Q: What does rev-vdW-DF2 give for an ordered monolayer of the carboxylic acid C12H25NO2 (R-COOH → RCOO* + ½ H2, R = 11-aminoundecyl) on unmodified cobalt (0001) (grafting density 5.44 molecules/nm², 2 per simulation cell) (remark: this kind of calculation missed its lab check)?
A: The monolayer thickness (from the uncoated surface's top atom to the molecules', not counting H) is 16.5 Å.

Task: estimate the DFT-r2SCAN result for a single Br atom inserted into amorphous Ru50Ta50 (in one cell, at the highest saddle of the easiest endless path, with nearby atoms Ru 2.36, Ru 2.42, Ta 2.54, Ta 2.54, Ta 2.61, Ta 2.64 Å away, without zero-point energy) (remark: not checked against measurements; for H in metallic glasses such barriers are mostly above the measured ones; a learned potential made the glass).
Answer: activation energy of permeation (per atom, from Br2 gas) 4.52 eV

Task: estimate the DD-PBE0 on HSE06 geometries result for a zinc interstitial defect in zinc-blende SiGe (an ordered alloy, charge +1, spin 1/2, about Td symmetry, nucleus: Si with 4 Ge at 2.41 to 2.47 Å and 1 Zn at 2.50 Å, 2.5 Å from the atom with the most spin, mean of 4 alike).
Answer: net spin on the atom (in its Voronoi cell) 0.024 electrons

Q: What does r2SCAN+rVV10 give for a free-standing (100) film of 6 cation layers cut from polar orthorhombic (Pca21) Hf0.5Zr0.5O2 (polar axis c, Hf and Zr in alternate planes, 1×2 cell, bare, doped with 1 La for Hf and 1 F for O per 51 Å² cell, dopants in the middle layers) (remark: not checked against measurements)?
A: The shortest distance from La to F is 2.31 Å and the mean change in the bond vectors far from the dopants is 0.04 Å.

Q: What does DFT-r2SCAN give for vacant O site in amorphous In–Zn oxide (In:Zn = 5:1) (mean across sites) (remark: a learned potential made the glass; not checked against measurements; the RPA puts such levels lower in energy; some of its traps are shallow in r2SCAN, and may ionise in a larger cell; leaves out sites that trap nothing; at some sites another trap is over 1 eV lower)?
A: The transition level below conduction band (+2/0) is -0.76 eV.

Task: estimate the ωB97M-V/C-PCM//B3LYP-D4 result for the aqueous cleavage of the Hf-O bond of Hf(OH)3-OHf(OH)3 (a cluster model of HfO2) by oxalic acid (3 further explicit waters, etchant at 1 mol/L, a path on which the metal first binds the new group) (remark: this method missed its lab check; the change with temperature is unreliable; the metal has fewer neighbors than in many solids, so may react far more easily than its film; the metal may hold too few waters; ωB97M-V's barriers on metals are below measured ones; forms with a further bridge, which can be much lower, were left out).
Answer: log10 of the Eyring rate per bond in s⁻¹ (80 °C, 1 mol/L of etchant) 4.7

Q: What does RPBE give for a molybdenum–phosphorus defect pair (Mo_W–P_Se) in 2H-WSe2 (2H polytype, at the measured lattice, charge -1, Cs symmetry, local vibrational mode: the 3rd highest of 4)?
A: The harmonic wavenumber is 330 cm-1.

Task: estimate the DFT-r2SCAN result for (111) cleavage through a layer of substitutional Ru on Ir sites in Ir [Fm-3m, #225] (Γ_Ru = 3.91 nm⁻² (1 per 4 primitive 2D cells), cell charge q = 0, cleaved between atomic planes spaced by 2.22 Å) (remark: not checked against measurements; may be of another magnetic state).
Answer: change in the rigid work of separation per Ru atom (from the pure crystal's) 0.32 eV, peak traction (in rigid separation) 43.6 GPa and relative change in the peak traction (from the pure crystal's) 2.7 %

Task: estimate the DD-PBE0 on HSE06 geometries result for an aluminum–phosphorus defect pair (Al_Ge–P_Ge) in α-quartz GeO2 (charge +1, spin 1/2, about C1 symmetry, nucleus: Ge with 4 O at 1.73 to 1.75 Å, 3.99 Å from the atom with the most spin) (remark: HSE06, which gave the structure, may spread the hole too far).
Answer: quadrupole coupling eQVzz/h of ⁷³Ge 14.5 MHz and net spin on the atom (in its Voronoi cell) -0.001 electrons

Task: estimate the HSE06-D3(BJ)//r2SCAN+rVV10 result for the reaction O-H* + O-Ta(OH)4* → (O)2Ta(OH)3* + H2O (condensation; following O-H* + TaCl5 → O-TaCl4* + HCl and then O-TaCl4* + H2O → O-TaCl3(OH)* + HCl and then O-TaCl3(OH)* + H2O → O-TaCl2(OH)2* + HCl and then O-TaCl2(OH)2* + H2O → O-TaCl(OH)3* + HCl and then O-TaCl(OH)3* + H2O → O-Ta(OH)4* + HCl; the grafted Ta is bonded to one O and two OH of the surface) on hydroxylated α-Al2O3(0001), with 15.3 bridging OH per nm² (1.37 nm² cell).
Answer: lowest unoccupied level of the slab (after the step, with any gaseous product gone, relative to vacuum) -0.93 eV

Q: What does rev-vdW-DF2 give for Cl transfer to the surface (Al(CH3)2Cl* → Al(CH3)2* + Cl*) on the Al-terminated RuAl(100) slab with a preadsorbed O layer of 16.7 atoms nm⁻² (cell cross-section 1.07 nm^2) (remark: this method missed its lab check on clean surfaces' barriers; the layer has a lower arrangement that the search missed; the surface itself rearranges; counts from the reactant's rearranged layer; it binds differently on the clean surface)?
A: The energy of the transition state less that on the clean surface, both relative to the gas is -1.14 eV.

Task: estimate the LAK on r2SCAN geometries result for an O atom (neighbours Ga at 1.84 Å (which has 5 O), In at 2.11 Å (6 O), In at 2.30 Å (6 O), In at 2.39 Å (5 O); 2.74 Å from the defect) at interstitial H (charge -1; as H on metal; nearest metals In at 1.8 Å, Ga at 1.9 Å, Ga at 2.7 Å, Ga at 3.2 Å and In at 3.2 Å) in amorphous mixed oxide of indium, gallium and zinc in the atomic proportions 2:1:1 (remark: such values missed their lab check; a learned potential made the glass; the structure isn't a minimum in HSE06; usually not the lowest form at this charge; includes a lasting rearrangement of the glass).
Answer: quadrupole coupling C_Q of ¹⁷O -3.91 MHz and field-gradient asymmetry η 0.47